Within r2SCAN, CaZr$_2$Se$_4$ (P2/m) is found to have a calculated band gap of 0.00 eV.
Na$_4$H$_3$(OH) (R3m) was studied in HSE06, where its calculated band gap equals 4.63 eV.
Within GW (G0W0@r2SCAN), Li$_4$CuCl$_3$ (Pm-3m) (start: r²SCAN) is found to have a calculated band gap of 4.43 eV.
Pt$_5$HgSe (P4/mmm) was studied in r2SCAN+rVV10, where its calculated band gap equals 0.00 eV.
Within HSE06, La$_2$BiO$_4$Cl (P4mm) is found to have a calculated band gap of 2.82 eV.
Within r2SCANh, WC-type molybdenum monocarbide is found to have a calculated band gap of 0.00 eV. In experiments on MoC (NaCl type, Fm-3m), the band gap is 0 eV (a metal, no gap).
Ba$_4$Sb$_2$ICl (R-3m) was studied in r2SCAN+rVV10, where its calculated band gap equals 1.14 eV.
Y$_2$(CN$_2$)$_3$ (yttrium carbodiimide) (C2/m) was studied in r2SCAN+D4, where its calculated band gap equals 2.78 eV.
Within G0W0 with spin-orbit coupling, GaSb(PO$_4$)$_2$ (C2) is found to have a calculated band gap of 7.03 eV.
Within HSE06, HgTaO$_3$ (C2/m) is found to have a calculated band gap of 3.78 eV.
ZnGa$_2$TiN$_4$ (Pmn2$_1$) was studied in DD-r2SCANH with spin-orbit coupling, where its calculated band gap equals 4.33 eV.
Within HSE06, LuCuO2 (R-3m) is found to have a calculated band gap of 3.94 eV.
Within HSE06, Li$_2$ZrAs$_2$ (P-3m1) is found to have a calculated band gap of 0.00 eV.
Within r2SCAN, K2ZnF4 (I4/mmm) is found to have a calculated band gap of 5.10 eV.
Ba$_2$Pd (I4/mmm) was studied in r2SCAN, where its calculated band gap equals 0.00 eV.
NaCaVO$_4$ (Cmcm) was studied in PBEsol, where its calculated band gap equals 3.66 eV.
PdZrCl$_6$ (C2/c) was studied in HSE06, where its calculated band gap equals 3.17 eV.
Ba3I5Cl (Amm2) was studied in HSE06, where its calculated band gap equals 3.91 eV.
BaAg$_2$SiSe$_4$ (I-42m) was studied in HSE06, where its calculated band gap equals 1.20 eV. In the lab, BaAg2SiSe4 (I-42m) shows a band gap of 1.83 eV (tetragonal).
KC$_2$O$_3$F$_3$ (Cm) was studied in r2SCAN, where its calculated band gap equals 6.69 eV.
Li$_3$As (lithium arsenide) (P6$_3$/mmc) was studied in G0W0 with spin-orbit coupling, where its calculated band gap equals 1.68 eV.
Sr$_2$AsH (R-3m) was studied in G0W0 with spin-orbit coupling, where its calculated band gap equals 2.23 eV.
Within r2SCAN+rVV10, cubic zirconia (Fm-3m) is found to have a calculated band gap of 3.89 eV. In experiments on it, the band gap is 5.8 eV (cubic fluorite, indirect).
Within HSE06+D3, B1 potassium hydride is found to have a calculated band gap of 4.53 eV.